Calculations on Co2RhRu (P3m1, no. 156) with PET-OMat-S (machine-learned potential) yield a volume of 13 Å3/atom. Calculations on HgMg2O4Zn (P4/mmm, no. 123) with DFT-r2SCAN yield a density of electronic states g(E) within roughly 0.2 eV on either side of the Fermi level of 0.085 states/eV per atom. With PBE+D2, we obtain for MgO6Sc2Si (P-6m2, no. 187) (remark: doubtful: it includes the strain energy of another functional's geometry) a heat of formation of -3.0 eV/atom. Calculations on BaO6SrZr2 (Pmm2, no. 25) (uniaxial strain ε = +3% along [001]) with DFT-PBEsol yield a unit cell dimension a of 4.121 Å, a length of lattice vector b of 8.238 Å, a length of lattice vector c of 4.298 Å, a mass density of 5.729 g/cm^3, an average distance from each atom to its closest neighbor of 2.184 Å and a smallest first-neighbour distance of oxygen of 2.024 Å.